Simulation summary

When Ca3Fe2(Fe1.5V1.5)O12 (alloy, garnet, Ia-3d) is measured, the saturation moment per atom is 0.115 μB (ceramic, extrapolated to 0 K). Within r2SCAN with spin–orbit coupling, Ca6Fe7O24V3 in I-43d, No. 220 is found to have a magnetization due to electron spin of 0.12 T.
CoGeZr in P4/nmm, No. 129 was studied in r2SCAN with spin–orbit coupling, where its magnetization due to electron spin equals 0.21 T.
Within r2SCAN with spin–orbit coupling, CoSc2 in I4/mmm, No. 139 is found to have a magnetization due to electron spin of 0.20 T.
cubic perovskite Cl3CsEu was studied in r2SCAN with spin–orbit coupling, where its magnetization due to electron spin equals 0.47 T.